DFT results

Compound; System; Functional; Remark; Result
V_Ga–3H near the a-SiO₂/a-InGaZnO₄ interface; 2.6 Å into the amorphous InGaZnO4 from interface 1; hybrid DFT (HSE06); "one site in one model; includes a wider rearrangement of the stack; not checked against measurements"; "Eb relative to 3 free H atoms (positive if bound), at fixed charge q = +1 12.56 eV; Eb relative to 3 free H atoms (positive if bound), at fixed charge q = 0 14.23 eV; Eb relative to 3 free H atoms (positive if bound), EF at midgap of a-InGaZnO₄ 13.84 eV; −ΔE for the capture of 3 free H atoms, EF at the CBM of a-InGaZnO₄ 10.61 eV"
Si vacancy with added 3 H near the interface of HfO2/SiO2 on Si0.75Ge0.25(001) strained to Si; 3.1 Å into the Si0.75Ge0.25 from interface 1, the upper (001) face of Si0.75Ge0.25 against SiO2; DFT (r2SCAN); "one site in one model; not checked against measurements"; "Eb relative to 3 free H atoms (positive if bound), at fixed charge q = +1 9.53 eV; Eb relative to 3 free H atoms (positive if bound), at fixed charge q = 0 9.35 eV; dissociation energy into 3 free H atoms, Fermi level at the VBM of Si₀.₇₅Ge₀.₂₅ 9.35 eV"